Compound & Space group & System & experimental value & Functional & Remark & Calculated bandgap energy [eV] \\
\hline
Ni2AuAg & C2/m & (010) surface, 5.5 Å film & - & DFT-PBE & - & 0.00 \\
brucite MgH$_{2}$O$_{2}$ & - & - & - & HSE06@PBE & - & 6.26 \\
bismuth-I(10-11) & - & slab thickness = 15.1 Å & bulk Bi (R-3m): smallest direct gap 0.01 eV (semimetal, gap at L point, approximate) & optB86b-vdW & - & 0.00 \\
wurtzite boron nitride(10-10) & - & slab thickness = 6.6 Å & bulk BN (phase not stated): band gap 6.4 eV (300 K, indirect) & HSE06@PBE & - & 5.48 \\
monoclinic Ge2 Mg1 O4 Zn1 & Pm & - & - & B3LYP & - & 3.47 \\
monoclinic Al4 F3 N3(100) & C2 & slab thickness = 12.2 Å & - & DFT-PBEsol & - & 1.61 \\
orthorhombic ordered Ge$_{0.5}$Sn$_{0.5}$O$_{2}$ & Cmmm & - & - & DFT (r2SCAN) & - & 1.67 \\
As1 P1 Ta1 & - & (100) film, slab thickness of about 12 Å, surface indexed in the ordered cell & - & HSE03 & - & 0.00 \\
orthorhombic Cs1 Pt3 Rb1 S4(110) & Fmm2 & slab thickness = 5.5 Å & - & HSE06@PBE & doubtful: the step to a band edge, which was taken from another method's bands, may not hold here & 1.19 \\
monoclinic C3 Ge1 Si6 & Cm & - & - & AM05 & - & 0.00 \\
MgZnI4 & P2/m & sheet, 2 layers & - & HSE06@PBE & - & 2.91 \\
rock-salt MgS & Fm-3m & (001) surface, 7.8 Å film & - & DFT-PBEsol & - & 2.74 \\
cubic ordered Cd$_{0.25}$Hg$_{0.75}$S & P-43m & - & - & DFT-PBEsol & - & 0.00 \\
Bi2BrI5 & - & sheet & - & MS2 & - & 2.84 \\
Hf1 S3 Se1 Sn1 & - & sheet & - & hybrid DFT (HSE06) & - & 0.75 \\
rhombohedral Bi2 Ge1 Te4 & R-3m & - & band gap 0.18 eV & DFT-PBEsol & - & 0.50 \\